Calculated properties

## vacuum-separated ZrO2 (101) slab containing 8 cation planes and constructed from the non-centrosymmetric orthorhombic structure (space group Pca2_1), polar c axis, coverage of 3 NH3 per 37 Å² on each face
r²SCAN+rVV10 results
remark: not checked against measurements; includes the effect of the field from its faces' net charge; it may have no barrier to the lower form; only metastable
slab energy in excess of the bulk crystal and free NH3 at 0 K, divided by the total area of both surfaces: 0.652 J m-2
E − E_ref (ref.: bulk monoclinic P21/c with isolated NH3 at 0 K): 223.4 meV per cation
total-energy change on adsorption per NH3 added to the pristine slab (negative if stabilizing): -1.150 eV
relative energy (vs. this slab's lowest-energy structure found): 53 meV per cation

## vacuum-separated Hf0.5Zr0.5O2 (111) slab containing 5 cation planes and constructed from the non-centrosymmetric orthorhombic structure (space group Pca2_1), [001] polar axis, alternating Hf/Zr cation planes, OH⁻ adsorption on the positive face and H⁺ adsorption on the negative face, 1 of each per 91 Å² (1×2) cell
LDA on r²SCAN+rVV10 geometries results
remark: not checked against measurements; includes the effect of the field from its faces' net charge
slab energy in excess of the bulk crystal and free H2O at 0 K, divided by the total area of both surfaces: 1.337 J m-2
E − E_ref (ref.: bulk monoclinic P21/c with isolated H2O at 0 K): 422.0 meV per cation
formation energy per pair of surface charges from the clean film and H2O (negative when energetically favoured): -2.873 eV